Calculated properties

C$_{11}$H$_{10}$ClN$_{3}$O (space group P$\bar{1}$); r2SCAN+rVV10; field gradient Vzz (O) -18.2 ×10²¹ V/m²; field gradient's asymmetry (O) 0.23; quadrupole coupling size (O) 11.2 MHz; highest NQR line (O) 3.34 MHz; field gradient Vzz (Cl) 34.9 ×10²¹ V/m²; field gradient's asymmetry (Cl) 0.10
CsRb$_{2}$Tl$_{3}$Cl$_{6}$ (space group C2/m); r2SCAN+rVV10; field gradient Vzz (Cs) -2.97 ×10²¹ V/m²; field gradient's asymmetry (Cs) 0.09; quadrupole coupling size (Cs) 0.247 MHz; highest NQR line (Cs) 0.053 MHz; field gradient Vzz (Rb) -1.27 ×10²¹ V/m²; field gradient's asymmetry (Rb) 0.15
RbScGeBr6 (space group P312); r2SCAN+rVV10; field gradient Vzz (Rb) -1.68 ×10²¹ V/m²; field gradient's asymmetry (Rb) 0.00; quadrupole coupling size (Rb) 5.44 MHz; highest NQR line (Rb) 2.72 MHz; field gradient Vzz (Sc) -0.24 ×10²¹ V/m²; field gradient's asymmetry (Sc) 0.00
Sc$_{5}$Mg$_{2}$Cu$_{2}$Ag (space group P4/mbm); r²SCAN; field gradient Vzz (Mg) 0.32 ×10²¹ V/m²; field gradient's asymmetry (Mg) 0.65; quadrupole coupling size (Mg) 1.53 MHz; highest NQR line (Mg) 0.430 MHz; field gradient Vzz (Cu) 1.39 ×10²¹ V/m²; field gradient's asymmetry (Cu) 0.66